DFT results

Q: What does DFT (r2SCAN) give for C3 Mo2 Sc4 Si3 (C2/c, no. 15)?
A: The 3d orbital population per Sc atom (occupied states) is 1.9, the centroid of the occupied Sc 3d PDOS (E_F = 0) is -2.64 eV, the 4d orbital population per Mo atom (occupied states) is 5.1, the centroid of the occupied Mo 4d PDOS (E_F = 0) is -3.34 eV, the 3p orbital population per Si atom (occupied states) is 2.9 and the centroid of the occupied Si 3p PDOS (E_F = 0) is -3.34 eV.

Q: What does DFT (r2SCAN) give for Hf1 Mo1 Pt1 Ti1 (F-43m, no. 216)?
A: The interband part of Im ε(ω) at a photon energy of 3 eV is 22 and the interband part of Im ε(ω) at a photon energy of 5 eV is 8.8.

Q: What does DFT (r2SCAN) give for Au4 Mn1 Pd4 (I4/mmm, no. 139) (remark: metallic, and in good metals electrons carry most of the heat)?
A: The ratio of bulk modulus to shear modulus is 3.58, the speed of sound (longitudinal) is 3.90 km/s, the shear wave velocity is 1.76 km/s, the mean sound speed is 1.99 km/s, the T_D is 235 K and the minimum lattice thermal conductivity is 0.65 W/(m·K).

Q: What does r2SCAN+U give for pseudobrookite-type FeTi2O5?
A: The average spin moment per Fe atom including induced moments is 4 Bohr magnetons.

Q: What does DFT (r2SCAN) give for I1 In2 O8 Tl1 (Cmmm, no. 65)?
A: The energy separation between the two highest valence bands is 0.13 eV.

Task: estimate the DFT (r2SCAN) result for Ga1 Rh2 Sr2 (C2/c, no. 15).
Answer: average Bader charge of Sr 1.26 e, average Bader charge of Rh -1.25 e and average Bader charge of Ga -0.03 e

Q: What does r2SCAN+rVV10 give for Br4 Cd1 Li1 Tl1 (P2_1/m, no. 11)?
A: The centre of gravity of the occupied Br 4p states with respect to the top of the valence band is -1.40 eV.

Q: What does DFT (r2SCAN) give for Sr3 Zn2 (P4/mbm, no. 127)?
A: The atomic volume is 35.1 A^3/atom.

Q: What does DFT (r2SCAN) give for Mg30 Nb1 O32 Zn1 (P4/mmm, no. 123)?
A: The effective mass of electrons is 0.37 mₑ.

Q: What does DFT (r2SCAN) give for Ag1 La5 Zn4 (P4/mmm, no. 123)?
A: The 3d orbital population per Zn atom (occupied states) is 9.9 and the centroid of the occupied Zn 3d PDOS (E_F = 0) is -7.15 eV.

Task: estimate the r2SCAN+rVV10 result for C16H22O2 (P-1, no. 2).
Answer: stiffness coefficient c45 -3.5 GPa, stiffness coefficient c46 -3.2 GPa and stiffness coefficient c56 0.9 GPa

Q: What does DFT (r2SCAN) give for Y2Rh3Ir2B4 (Fmmm)?
A: The Fermi-level density of states is 0.35 per eV per atom.

Q: What does r2SCAN+U give for F6 Ga1 In1 Ti1 (C2, no. 5)?
A: The hole effective mass at 20° from the normal to the bc plane is 1.1 mₑ, the b-axis hole effective mass is 1.9 mₑ and the m_h* (20° from c) is 2.7 mₑ.

Q: What does r2SCAN+rVV10 give for Cl4 Ge1 Na1 Tl1 (P2_1/m, no. 11)?
A: The calculated smallest direct gap is 3.65 eV and the calculated E_g^SOC is 3.45 eV.

Task: estimate the r2SCAN+U result for NaBi2FeO6 (R3).
Answer: hole effective mass in the ab plane 2.4 mₑ and m*_h,∥c 1.7 mₑ

Q: What does DFT (r2SCAN) give for Rh3 Te4 (C2/m, no. 12)?
A: The average Bader charge of Rh is -0.16 e and the average Bader charge of Te is 0.12 e.

Task: estimate the r2SCAN+rVV10 shifted to the HSE06 gap result for C13H20Br2N4Ni (P-1, no. 2).
Answer: refractive index at 589 nm for light polarized at 32° to b 1.66, refractive index (589 nm, 46° from c) 1.73 and principal refractive index at 589 nm (34° from a) 1.77

Q: What does DFT (r2SCAN) give for C14 YOs2?
A: The shortest Os–Os bond length is 2.57 Å and the minimum Y–Os interatomic distance is 3.10 Å.

Task: estimate the DFT (r2SCAN) result for Al1 Sb2 Ti6 (P-62m, no. 189).
Answer: Sb quadrupolar coupling constant C_Q (absolute value) 65.8 MHz and frequency of the uppermost Sb NQR line 19.8 MHz

Task: estimate the DFT (r2SCAN) result for Ca1 In1 Zn3 (Cmme, no. 67).
Answer: ρλ along the worst axis 12.8 ×10⁻¹⁶ Ω m²

Task: estimate the DFT (r2SCAN) result for Al1 Hf1 Pd1 Zn1 (F-43m, no. 216).
Answer: minimum Hf–Pd interatomic distance 2.76 Å, minimum Hf–Zn interatomic distance 2.76 Å and minimum Pd–Al interatomic distance 2.76 Å

Task: estimate the r2SCAN + spin-orbit coupling result for Cl1 O3 Tl1 U1 (P2_1/m, no. 11).
Answer: spin splitting of the valence band 0.00 meV, linear-in-k valence-band spin-splitting parameter 0.00 eV Å, SOC-induced conduction-band spin splitting 0.00 meV and spin-splitting strength α in the conduction band 0.00 eV Å

Task: estimate the DFT (r2SCAN) result for Pt5B2 (C2/c).
Answer: ⟨V_Bader⟩(Pt) 16.6 Å^3 and ⟨V_Bader⟩(B) 5.4 Å^3

Q: What does DFT (r2SCAN) give for Bi4 Nb2 O11 (P-1, no. 2)?
A: The pressure coefficient of the band gap dE_g/dP is -69.9 meV/GPa, the calculated bandgap volume deformation potential α_V is 5.01 eV, the calculated V(∂E_g^dir/∂V) is 5.04 eV and the hydrostatic bulk modulus is 71.7 GPa.